Crystal  Space group  System  Method  ⁶⁹Ga nuclear quadrupole coupling eQV_zz/h [MHz]  Local spin population from Voronoi analysis [electrons]
β-Ga2O3  C2/m  In-for-Ga substitution adjacent to a Ga monovacancy, charge -1, spin 1, on the Ga site with 4 O at a mean 1.84 Å and the Ga site with 6 O at a mean 2.00 Å, about Cs symmetry, nucleus: Ga with 6 O at 1.97 to 2.00 Å, part of the defect, 3.78 Å from the atom with the most spin  r²SCAN on HSE06 geometries  10.5  -0.001